HSE06 on r2SCAN+rVV10 geometries gives a free-standing ZrO2 slab (parent phase: cubic Fm-3m, orientation: (110), cation layers: 7) (adsorbate-free, no symmetry breaking allowed) (remark: not checked against measurements; keeps its phase only while its symmetry is held; the k-mesh can miss a band edge) a bulk-referenced electron affinity (average of the two surfaces) of 1.27 eV.
one-shot HSE06 on r2SCAN+rVV10 orbitals and geometries gives an m-Hf0.5Zr0.5O2 (101) slab in vacuum (P21/c, 8 cation layers) (alternating Hf/Zr atomic layers, clean surfaces) (remark: not checked against measurements; the k-mesh can miss a band edge) a bulk-referenced electron affinity (average of the two surfaces) of 1.52 eV.
HSE06 on r2SCAN+rVV10 geometries predicts that a free-standing (001) film of 6 cation layers cut from polar orthorhombic (Pca21) HfO2 (polar axis c, at -1.5% biaxial strain, with 1 × (OH⁻ added on the positive face and H⁺ added on the negative face) per 25 Å² cell) (remark: not checked against measurements; sensitive to the arrangement of H; the k-mesh can miss a band edge) has an electron affinity E_vac − EC (bulk EC, surface with positive bound polarization charge) of 1.47 eV and an EA (bulk band edge, negative polar face) of 1.76 eV.